First-principles data

| Formula | Symmetry | System | Method | Remark | Result |
|---|---|---|---|---|---|
| NiCu2 intermetallic | Fm-3m | Mn_{Ni} defect, site fraction 1/8 | LDA | - | a 5.342 Å; ⟨d_NN⟩ (dopant site, 8-fold coordination) 2.371 Å; relative change in volume per atom 1.357 % |
| Fe2PtNi | Pmmm | (110) surface, 4.2 Å film | PBE | - | density of states within about 0.2 eV of the Fermi energy 1.085 states/eV per atom; spin polarization near the Fermi level -63.11 %; maximum atom-resolved spin moment 3.019 μ_B |
| Zn2HgCdSeS3 | Pm | - | PBEsol | - | m_e* 0.07 m0 |
| As2Te3 | C2/m | O_{As} defect (6-fold site), doped with 25% oxygen | r2SCAN+rVV10 | - | calculated ε(lowest unoccupied) − ε(highest occupied) 0.000 eV |
| Pt2SSe2Te | P3m1 | sheet, 1L | PBE+D3(BJ) | - | cleavage energy 0.8 J m-2 |
| PdAu intermetallic | R-3m | -0.5% in-plane biaxial strain, (0001)-oriented (pseudocubic {111}) | PBEsol | doubtful | density of states within about 0.4 eV of the Fermi energy 0.654 states/eV per atom |
| (11-20) PbHCl surface | P63/mmc | film 5.9 angstroms in thickness | PBE | - | calculated bandgap energy 0.6 eV |
| Bi4P2Te5Se | P3m1 | V_{Bi}^{×} defect (site 2 of 4), 36-atom supercell, elemental reference states | PW91 | - | formation enthalpy 1.5 eV |
| MoSeTe | P-3m1 | sheet, layer count 4 | r2SCAN | - | conduction band minimum below the vacuum level 4.5 eV |
| WMoGeSi3 | P4mm | (110) surface, 6.8 Å film | PW91 | - | density of states within about 0.2 eV of the Fermi energy 0.658 states/eV per atom |
| InB3N4 | P-43m | - | PET-MAD-S 1.6 (machine-learned potential) | - | volume 8 Å^3/atom |
| Al5BN4P2 | P3m1 | S substituting for P (3-fold site), 1 in 8 | LDA | - | substitutional energy 0.7 eV |